BEEF-vdW predicts that barium yttrium oxide (space group No. 227) has an average volume per atom of 18.1 Å³/atom.
r2SCAN meta-GGA predicts that CdS$_2$Se$_2$Zn$_3$ (space group No. 160) has an average volume per atom of 22.5 Å³/atom.
r2SCAN meta-GGA predicts that C$_2$NO$_3$Y$_6$ (space group No. 12) (at 2 GPa) has a N(E) within ~0.4 eV of E$_F$ of 0.133 states/eV per atom.
optB88-vdW+SOC predicts that CoLa$_2$NiO$_6$ (space group No. 148) has a N(E) within ~0.2 eV of E$_F$ of 0.637 states/eV per atom, a largest local magnetic moment (spin contribution) of 0.966 Bohr magnetons and a maximum magnitude of the site-projected orbital moment of 0.074 Bohr magnetons.
DFT (PBEsol) predicts that GeNaSb (space group No. 160) has an incompressibility of 30 GPa.
DFT (PBEsol) gives AlGaN$_2$ (space group No. 129) (at 4 GPa) (remark: without LO-TO splitting) a highest-frequency Γ mode without LO–TO splitting of 727 cm⁻¹.
PET-OMAD-S+D3(BJ) (machine-learned potential) gives BeZnTe2 (space group Pmc21) (remark: without LO-TO splitting) a highest-frequency Γ mode without LO–TO splitting of 494 cm⁻¹.
DFT (PBEsol) gives Cu$_2$Hg$_2$S$_5$Sc$_2$Te (space group No. 1) (remark: doubtful) an ε$_s$ of 15.6.
HSE06 hybrid DFT predicts that AlZr$_2$ (space group No. 140) (+1.5% axial strain in the [100] direction) (remark: without LO-TO splitting) has a highest-frequency Γ mode without LO–TO splitting of 370 cm⁻¹.
SevenNet-0 (machine-learned potential) predicts that Al$_3$CaFe$_2$ (space group No. 123) has a shear modulus (VRH average) of 42.94 GPa, a Young's modulus E in the Hill approximation of 111.5 GPa, an elastic stiffness coefficient c$_{11}$ of 117.5 GPa, an elastic stiffness coefficient c$_{12}$ of 66.78 GPa, an elastic stiffness coefficient c$_{13}$ of 83.18 GPa and an elastic stiffness coefficient c$_{33}$ of 142.5 GPa.
rVV10 predicts that SSe$_3$Te$_4$W$_4$ (space group No. 8) has a hole eff. mass (directional harmonic avg.) of 1.243 m_e, a shear modulus (VRH average) of 25.54 GPa, a Young's modulus E in the Hill approximation of 63.89 GPa, a Γ-point frequency of the computational cell's topmost phonon branch of 341.9 cm⁻¹, a mixing enthalpy with respect to Pm WSeTe and Pm WSTe of 2.345 meV per atom and a Hill-averaged Poisson ratio of 0.251.
DFT-LDA gives Ir$_2$Ni (space group No. 164) a N(E) within ~0.4 eV of E$_F$ of 1.291 states/eV per atom and a largest local magnetic moment (spin contribution) of 0.002 Bohr magnetons.
vdW-DF2 predicts that BiCa$_2$LaO$_6$ (space group No. 12) (at the lattice parameters of Ca$_2$LaNbO$_6$) has a computed direct band gap of 1.065 eV.
DFT (PBEsol) predicts that AlGaP$_2$ (space group No. 156) (+1.2% [1-100]/[0001] shear strain) has a lowest Γ-point phonon frequency excluding acoustic modes (imaginary reported as negative) of 86.34 cm⁻¹, an orientation-averaged phonon thermal conductivity at 300 K of 48.83 W/(m·K), a κ$_L$ perpendicular to c at 300 K of 52.60 W/(m·K), a lattice thermal conductivity parallel to c (300 K) of 41.28 W/(m·K) and an average lattice thermal conductivity of the isotopically pure crystal at 300 K of 49.90 W/(m·K).
PET-OMat-S (machine-learned potential) predicts that MgPd$_5$Te (space group No. 123) has an elastic stiffness coefficient c$_{44}$ of 62.91 GPa, a Hill-averaged Poisson ratio of 0.338, an aggregate compressional wave velocity V$_P$ of 4.377 km/s, a polycrystalline transverse sound velocity of 2.165 km/s and a θ$_D$ from the mean sound velocity of 279.4 K.
HSE06 hybrid DFT gives AsBa$_6$In$_4$P$_7$ (space group No. 1) (remark: doubtful: it includes the strain energy of another functional's geometry) a mixing enthalpy with respect to C2/c Ba$_3$In$_2$P$_4$ and C2/c Ba$_3$In$_2$As$_4$ of -3.062 meV per atom.
r2SCAN meta-GGA gives Ga$_2$Pd (space group No. 140) a N(E) within ~0.2 eV of E$_F$ of 0.355 states/eV per atom.
DFT (PBEsol) gives Ag$_2$FePd$_3$ (space group No. 123) (remark: doubtful: it relaxed to a cell whose proportions differ from the given one's by over 8%) an incompressibility of 164 GPa.
PET-OMat-S (machine-learned potential) gives CdO$_6$Zn$_5$ (space group No. 155) a Γ-point frequency of the computational cell's topmost phonon branch of 554.3 cm⁻¹.
r2SCAN meta-GGA gives AuNiSrZn$_2$ (space group No. 63) a formation energy of -0.35 eV/atom.
PET-MAD-S 1.6 (machine-learned potential) predicts that Sn2GeSi2 (space group R-3m) (+1.6% biaxial strain in the (0001) plane, other dimensions held) has a lowest Γ-point phonon frequency excluding acoustic modes (imaginary reported as negative) of 33.19 cm⁻¹.
optPBE-vdW gives O$_8$SSb$_6$ (space group No. 148) an average volume per atom of 17.9 Å³/atom.
r2SCAN meta-GGA gives AlN$_3$Sc$_2$ (space group No. 164) ((0001) plane strained biaxially by -0.5%) an E$_{strained}$ − E$_{unstrained}$ of 1.019 meV per atom and an avg. in-plane stress (+ = tension) of -2.810 GPa.
HSE03 gives Sc3Pd2Au (space group P4/mmm) a N(E) within ~0.2 eV of E$_F$ of 0.540 states/eV per atom.